a relaxation time of 10 fs in r²SCAN with spin-orbit coupling gives Au3La3Sb4 (space group I-43d) (temperature: 300, doping: 20) a peak power factor with electrons at 300 K for 10 fs of 12.4 μW/(cm K²) and a peak power factor with holes at 300 K for 10 fs of 11.3 μW/(cm K²).